DFT results

Formula & Space group & Method & Near-Fermi-level density of states (DOS, window half-width ≈ 0.2 eV) [states/eV per atom] & Fermi-surface average of vF [10⁵ m/s] \\
\hline
SnZnSeTe & R3m & LDA & 0.262 & 6.599 \\